Computed values

compound & space group & case & method & remark & result \\
\hline
cubic gallium phosphide & - & phosphorus vacancy defect (Vac_P), net spin 1 μB at charge -2 and 0 μB at charge -3 & r2SCAN + one-dimensional multiphonon theory with HSE06 coupling & one charge is never the lowest (negative U); the same atoms are lower as another defect; the carrier changes its orbital on the way; such values missed their lab check badly, and real capture can be far faster & direct multiphonon-emission cross section for conduction-band electron capture at 300 K, q = -2 1.6e-19 cm² \\
perovskite BaZrO3 with 1 In for Zr and 1 Nb for Zr in 8 formula units & - & lowest arrangement found, stress-free, space group P-1, pseudocubic axes a ≤ b ≤ c & r2SCAN+rVV10 & this method missed its lab check; its symmetry isn't settled & frequency of the a-polarised soft phonon 93 cm⁻¹; ω_soft (E ∥ b) 93 cm⁻¹; soft-mode frequency (E ∥ c) 113 cm⁻¹; ratio of the soft-mode dielectric strength to the ionic permittivity along a 0.28; fraction of the b-axis ionic permittivity due to the soft mode 0.30; relative contribution of the soft mode to the lattice dielectric constant along c 0.45 \\
aqueous acid attack by H₃O⁺ on cluster-modeled GaN (GaF₂(H₂O)-NHGa(OH)₂(H₂O)) with hydrolytic Ga-N bond rupture & - & 3 further explicit waters, etchant at 1 mol/L, hydrolysis & ωB97M-V/C-PCM//B3LYP-D4 & this method missed its lab check; the metal has fewer neighbors than in many solids, so may react far more easily than its film; the metal may hold too few waters; ωB97M-V's barriers on metals are below measured ones; forms with a further bridge, which can be much lower, were left out & Gibbs free energy of activation ΔG‡ at 25 °C for the greatest climb from the reactants or any previously reached minimum 85.5 kJ/mol; log10 k (Eyring, per bond, k in s⁻¹, 25 °C, 1 M etchant) -2.2 \\
one vanadium atom on free-standing monolayer 1H-MoSe₂ with oxygen in place of one selenium of the upper face & - & - & RPBE on r2SCAN+rVV10 geometries & not checked against measurements; assumes that the spin changes freely; a lower state that displaces an atom of the sheet isn't counted & Eb for penetration through the sheet, from the most stable site 1.84 eV \\
wurtzite AlN(0001) capacitor with short-circuited Pt(111) electrodes & - & 8 cation planes thick, fcc Pt strained to fit the film, abrupt single-domain model, with 2/3 N added for each outermost cation at its top interface & LDA on r2SCAN+rVV10 geometries & not checked against measurements; an electrode reconstructed & ΦBn(P↑) − ΦBn(P↓), averaged over both interfaces -0.22 eV; net energy change on reversing the polarization from down to up -1.20 J m-2 \\
the reaction Cu(hfac)(cod)* → Cu(cyclo[CCH2CH2CHCHCH2CH2CH])(hfac)* + H* on Al-terminated θ-CuAl2(001) precovered with 3.8 C2H5 per nm² & - & 1.83 nm² cell, cod: 1,5-cyclooctadiene, hfac: hexafluoroacetylacetonate & rev-vdW-DF2 & this method missed its lab check on clean surfaces' barriers; the barrier may be too high, as the path starts above the reactants' lowest state; the surface itself rearranges; the layer rearranges into a higher form than its reference, and a lower one may exist; the clean surface was searched harder than the layer; it binds differently on the clean surface & change in apparent activation energy relative to the clean surface, both measured from the gas phase 0.67 eV \\
a-In–Ga–Zn–O with cation ratio In:Ga:Zn = 5:1:6 & - & O atom (bonded to 1 In, 1 Ga and 2 Zn; to 1 In, 1 Ga and 1 Zn without the defect; 2.50 Å from the defect) at an O vacancy (charge +2; the missing O was bonded to 4 Zn; nearest metals Zn at 2.0 Å, Zn at 2.1 Å, Zn at 2.1 Å, Zn at 2.3 Å and Ga at 3.3 Å) & LAK on r2SCAN geometries & such values missed their lab check; a learned potential made the glass & ¹⁷O quadrupolar coupling constant C_Q -2.53 MHz \\
the reaction Ru(CH2CHCHCH2)(CO)3* → Ru(CO)3* + CH2CHCHCH2* on Ru(0001) precovered with 10.1 O per nm² & - & 1.59 nm² cell & harmonic transition-state theory on RPBE//rev-vdW-DF2 & the barrier may be too high, as the path starts above the reactants' lowest state; only an estimate, as no saddle converged; may be too fast, as any rise to the separated fragments isn't counted & log10 of the reactive sticking coefficient at 300 °C, neglecting site blocking by the layer -19.7 \\
non-crystalline Ga-Zn oxide of metal composition Ga:Zn = 1:1 & - & O atom (bonded to 1 Ga and 2 Zn at 1.83 to 1.96 Å), defect-free, quenched sample 5 & r2SCAN with semicore states & such values missed their lab check; a learned potential made the glass; the sign means little, as η is near 1 & ¹⁷O quadrupolar coupling constant C_Q -4.95 MHz \\
polar Pca2_1 Hf₀.₅Zr₀.₅O₂(001) slab between the Ti faces of two TiN(111) electrodes shorted together & - & 8 cation planes thick, ordered alloy, rock-salt TiN strained to fit the film, abrupt single-domain model, polarization counted from cubic fluorite, with 1/6 O added for each outermost cation at its top interface, polarized away from the top interface & TASK on r2SCAN+rVV10 geometries & not checked against measurements; the film became distorted at an interface & Ez in the film (+z along the out-of-plane polarization) -3.3 MV/cm \\
BPSG with an atomic ratio B:P:Si = 3:2:14 (modeled as Si₂₈B₆P₄O₇₅) & - & reaction B-O + CH3OH → B-OCH3 + H-O of one molecule with one B-O bond, at one 1.36 Å bond picked as typical, with the attacked B bonded to 3 O, and the leaving O to 1 B and 1 Si at an angle of 139° to the bond, in the product & r2SCAN+rVV10 & the glass is a bond-switching model & Bader atomic charge Q of the attacked boron centre 2.42 e; QTAIM charge of the leaving O atom -1.49 e; partial charge (Bader) on the molecule's O -1.38 e; q_Bader(transferred H) 0.68 e \\
the reaction Ti(N(CH3)2)3Cp(g) + 2 SiHCl3(g) + 8 H2(g) → TiSi2(s) + 3 HCN(g) + 8 CH4(g) + 6 HCl(g) & - & - & CCSD(T) with measured sublimation enthalpies and rev-vdW-DF2's formation energy of the solid & - & reaction enthalpy at 298 K 2.01 eV \\
TiSi & Pnma & S migration by the interstitial mechanism, in the fastest direction, along [010], under 1 bar of S2, as if the solution stayed dilute and no compound formed & r2SCAN+rVV10 + harmonic transition-state theory on rescaled r2SCAN geometries and vibrations & not checked against measurements & log10 permeability in atoms/(m·s) at 100 °C -34.1; log10 permeability in atoms/(m·s) at 400 °C -11.2; log10 permeability in atoms/(m·s) at 800 °C -0.6 \\
cubic indium oxide & - & pair made of a molybdenum substitutional on indium and an indium vacancy defect (Mo_In–Vac_In), on the In site with 6 O neighbours at a mean 2.19 Å and the In site with 6 O neighbours at a mean 2.19 Å, net spin 1 μB at charge +3 and 0 μB at charge +2 & DD-r2SCAN & one charge is never the lowest (negative U); such values missed their lab check & E_rel (q = +3, from the q = +2 geometry) 1.50 eV; S (q = +3, from the q = +2 geometry) 43; accepting-mode phonon energy ħΩ for charge state +3, along the +3/+2 configuration coordinate 32 meV; E_rel (q = +2, from the q = +3 geometry) 1.51 eV; S (q = +2, from the q = +3 geometry) 45; accepting-mode phonon energy ħΩ for charge state +2, along the +3/+2 configuration coordinate 31 meV \\
A-lanthanum oxide & - & diffusion of the S_O-Vac_O complex, path: the lowest for long-range travel within one plane, charge +2 & HSE06 & not checked against measurements & E_mig 1.62 eV; pressure derivative of the migration barrier, dE_m/dP 7.9 Å3; strain derivative of the migration barrier for biaxial strain in the (001) plane (tensile positive) -9 meV/%; min. dE_m/dε over orientations (uniaxial stress ∥ [100], tensile ε > 0) -61 meV/%; largest (most positive) strain coefficient of the migration energy among orientations, under uniaxial tension along [100] 40 meV/% \\
non-crystalline In-Zn oxide of metal composition In:Zn = 1:5 & - & O atom (bonded to 1 In and 3 Zn; 3.20 Å from the defect) at interstitial H (charge -1; as a hydroxyl; nearest metals Zn at 2.4 Å, Zn at 2.4 Å, Zn at 2.4 Å, Zn at 2.6 Å and Zn at 2.7 Å) & r2SCAN & not checked against measurements; a learned potential made the glass; metals trap two of the electrons, and in HSE06 such forms are almost never as stable as charge +1; includes a lasting rearrangement of the glass; without the cell's charged background, about 0.2 eV higher per unit of positive charge; with the core hole its sign may differ & initial-state O 1s core-level shift (CLS) from the mean O binding energy in the defect-free film 0.13 eV; change in the atom's initial-state O 1s binding energy on introducing the defect -0.11 eV \\